{"compound": "amorphous InGaZnO₄", "system": "O atom (neighbours Ga at 1.94 Å (which has 4 O), In at 2.25 Å (4 O), In at 2.27 Å (4 O), In at 2.27 Å (6 O); 2.82 Å from the defect) at an O vacancy (charge +1; the missing O was bonded to 2 In and 1 Zn; nearest metals In at 1.9 Å, In at 2.2 Å, Zn at 2.5 Å, Ga at 3.4 Å and Ga at 3.6 Å)", "method": "HSE06 on r²SCAN geometries", "remark": "a learned potential made the glass; this form is never the stable one in HSE06", "l = 0 component of the spin population in the atom's PAW augmentation sphere [electrons]": 0.016, "on-site p spin magnetisation within the PAW radius [electrons]": 0.123}